Simulation summary

tetragonal Al1 Ge2 Sb1 (#122) | SevenNet-l3i5 (machine-learned potential) | lowest optical phonon at the zone centre (negative if imaginary): 56.14 cm⁻¹
rhombohedral Ca2 N4 Se1 Sr6 (#160), (0001) in-plane biaxial strain of -0.8% | DFT-PBEsol | lowest optical phonon at the zone centre (negative if imaginary): 55.01 cm⁻¹
tetragonal CuAuSn intermetallic (#139), +4.5% uniaxial deformation along [110], cell otherwise fixed | DFT-r2SCAN | lowest optical phonon at the zone centre (negative if imaginary): -27.50 cm⁻¹
cubic RbLi2Sb (rubidium lithium antimonide) (#225) | DFT-PBEsol | lowest optical phonon at the zone centre (negative if imaginary): 92.24 cm⁻¹ | mean electronic relative permittivity: 8.699 | long-wavelength refractive index (mean over directions): 2.949 | birefringence (extraordinary less ordinary index): 0.000
rhombohedral Al1 H1 K1 Sb1 (#160) | PET-MAD-S 1.6 (machine-learned potential) | lowest optical phonon at the zone centre (negative if imaginary): 89.30 cm⁻¹
trigonal Te (#152), +4.5% [0001]/[1-100] shear strain | optB88-vdW | lowest optical phonon at the zone centre (negative if imaginary): 78.68 cm⁻¹
rhombohedral Mg2CdHg4S7 (magnesium cadmium mercury sulfide) (#160), (0001) in-plane biaxial strain of +1% | PET-MAD-S 1.6+D3(BJ) (machine-learned potential) | lowest optical phonon at the zone centre (negative if imaginary): 15.83 cm⁻¹
tetragonal Ag1 F1 Se1 Sn1 (#129) | DFT-PBEsol | lowest optical phonon at the zone centre (negative if imaginary): -61.40 cm⁻¹